Crystal	Space group	Case	Functional	E_strain [meV/atom]	Uniaxial stress (tension positive) [GPa]
C54 TiSi2	Fddd	-1.2% uniaxial strain along [010]	PET-MAD-S 1.6 (machine-learned potential)	1.687	-3.319